Calculated properties

product complex of the gas-phase reaction Hf(N(CH3)2)3Cp + HOSiH2OSiH2OH → Hf(OSiH2OSiH2OH)(N(CH3)2)2Cp + HN(CH3)2, singlet; path: direct proton transfer from the second OH; second reactant: a molecular model of a pair of neighbouring silanols; surface modeled: silica by ωB97X-D3(BJ) -> d(Hf–O) for the bond formed by the reaction 2.02 Å, Mayer bond order (MBO) of the Hf–O bond created during the reaction 0.82, d(H–N) for the bond formed by the reaction 1.02 Å, Mayer bond order (MBO) of the H–N bond created during the reaction 0.94, d(H–O) for the bond formed by the reaction 1.00 Å, Mayer bond order (MBO) of the H–O bond created during the reaction 0.81